Computed values

Ir₂YSi₂ in I4/mmm was studied in DFT (r2SCAN), where its current spin polarization (I_maj − I_min)/(I_maj + I_min) equals 0.00 %, its smallest unscreened plasma frequency for any polarisation direction equals 3.86 eV, its maximum plasma frequency over all directions equals 5.47 eV, its ρ × λ equals 16.9 10⁻¹⁶ Ω m², its (ρλ)_min (best transport axis) equals 12.1 10⁻¹⁶ Ω m² and its ρλ along the worst axis equals 21.1 10⁻¹⁶ Ω m².

Within DFT (r2SCAN), B2 ScRh in Pm-3m is found to have a current spin polarization (I_maj − I_min)/(I_maj + I_min) of 0.00 %, a smallest unscreened plasma frequency for any polarisation direction of 4.55 eV, a maximum plasma frequency over all directions of 4.55 eV, a ρ × λ of 17.4 10⁻¹⁶ Ω m², a (ρλ)_min (best transport axis) of 17.4 10⁻¹⁶ Ω m² and a ρλ along the worst axis of 17.4 10⁻¹⁶ Ω m².